First-principles data

GGA-PBEsol run on Al2InO6Sc in R3, No. 146, biaxial ε_∥ = +2%, (11-20) plane finished: total energy per atom referenced to zero strain = 7.619 meV atom⁻¹, mean in-plane stress (negative in compression) = 5.962 GPa
GGA-PBE run on ordered CoGe0.25Si0.75 in R3, No. 146, biaxial ε_∥ = -1.5%, (0001) plane finished: total energy per atom referenced to zero strain = 6.352 meV atom⁻¹, mean in-plane stress (negative in compression) = -5.905 GPa
rSCAN run on GaGeLi in P63mc, No. 186, biaxial ε_∥ = +2%, (0001) plane finished: total energy per atom referenced to zero strain = 6.904 meV atom⁻¹, mean in-plane stress (negative in compression) = 3.067 GPa
GGA-PBE run on MgZnF4 in Cmmm, +1.6% uniaxial strain along [010] finished: total energy per atom referenced to zero strain = 1.345 meV atom⁻¹, uniaxial stress (+ tensile, − compressive) = 2.399 GPa
MS2 run on BiCuOTe in P4/nmm, No. 129, biaxial ε_∥ = -1%, (001) plane finished: total energy per atom referenced to zero strain = 2.049 meV atom⁻¹, mean in-plane stress (negative in compression) = -1.503 GPa
PET-MAD-S 1.6 (machine-learned potential) run on CdZn2Te3 in I-4m2, +1.5% shear strain between [001] and [110] finished: total energy per atom referenced to zero strain = 0.520 meV atom⁻¹, shear stress = 0.381 GPa
PET-OMAD-S (machine-learned potential) run on AlBN2 in P-4m2, No. 115, biaxial ε_∥ = -1%, (001) plane finished: total energy per atom referenced to zero strain = 2.458 meV atom⁻¹, mean in-plane stress (negative in compression) = -4.974 GPa
PBE+D3(BJ) run on CuP2SbSe6 in P-31c, No. 163, (11-20) biaxial strain, ε_∥ = +1.6%, ε_⊥ = 0 finished: total energy per atom referenced to zero strain = -2.362 meV atom⁻¹, mean in-plane stress (negative in compression) = 0.287 GPa